crystal & space group & theory & θ_D from the mean sound velocity [K] \\
\hline
orthorhombic Ag₂CaTeSe₄ & Imma & DFT-PBEsol & 206.6 \\
monoclinic Bi₂FeF₈ & C2/m & DFT-PBEsol & 272.8 \\
monoclinic InAlZn₂La₂ & Cm & MACE-MPA-0 (machine-learned potential) & 252.4 \\
monoclinic Al₃Ga₂O₈ & C2/m & DFT-PBEsol & 654.1 \\
orthorhombic Ga₃In₂PAs₄ & Imm2 & PET-OMat-S+D3(BJ) (machine-learned potential) & 280.4 \\
RhPt2B & Pmmn & DFT-PBEsol & 262.1 \\
orthorhombic Al₈Cu₂Co₃ & Cmmm & DFT-PBEsol & 541.2 \\
Ga2PSb & Pmn21 & DFT-r2SCAN & 333.7 \\
tetragonal GaAlAu₂Zr₂ & P-4m2 & N12 & 284.5 \\
monoclinic CuBaSbSe₃ & P2₁/m & DFT-PBEsol & 227.1 \\
monoclinic Cd₅ZnS₅Se & P2 & DFT-HSE06 & 234.6 \\
VPd6Cu2 & C2/m & SevenNet-l3i5 (machine-learned potential) & 285.2 \\
monoclinic IrTi₄Zr & C2/m & DFT-PBEsol & 366.1 \\
monoclinic Ir₂NiSi₂ & C2/m & DFT-PBEsol & 286.8 \\
monoclinic LaCaSr₂Te₄ & P2/m & PET-OMAD-S (machine-learned potential) & 202.6 \\
BeZnSnGeP4 & I-4 & PET-OMAD-S (machine-learned potential) & 408.5 \\
monoclinic SnPd₃Mg₂ & C2/m & DFT-PBEsol & 286.9 \\
orthorhombic AlTaCu₁₀Ag₂Rh₂ & Fmm2 & PET-OMAD-S (machine-learned potential) & 285.2 \\
InGaNAs & Pmc21 & PET-OMAD-S (machine-learned potential) & 322.1 \\
rhombohedral ZnCuNiY & R3m & DFT-PBEsol & 311.6 \\
trigonal InBP₂ & P3m1 & DFT-PBEsol & 371.0 \\
orthorhombic Al₃Au₂PtTi₂Hf & Amm2 & PET-OMAD-S (machine-learned potential) & 312.8 \\
monoclinic FeGa₃Ba₈Se₄ & Cm & SevenNet-l3i5 (machine-learned potential) & 155.4 \\
Cs4IrS2O2 & P-1 & SevenNet-0 (machine-learned potential) & 134.1 \\
orthorhombic Co₂Hf₃Ge₃ & Cmcm & SevenNet-0 (machine-learned potential) & 250.2 \\
orthorhombic InMn₃Ti₅ & Imm2 & MACE-MPA-0 (machine-learned potential) & 394.7 \\
monoclinic Ni₂CoRu₃ & Cm & DFT-PBEsol & 549.4 \\
orthorhombic AgCuZn₂ & Imma & SevenNet-0 (machine-learned potential) & 171.9 \\
K2HgCl4 & C2/m & DFT-PBEsol & 168.7 \\
monoclinic NiCoZr₂ & P2₁/m & DFT-PBEsol & 291.0 \\
monoclinic K₂O₆ICl & Pm & MACE-MPA-0 (machine-learned potential) & 207.1 \\
monoclinic Al₂InNAs₂ & Cm & PET-MAD-S 1.6 (machine-learned potential) & 385.3 \\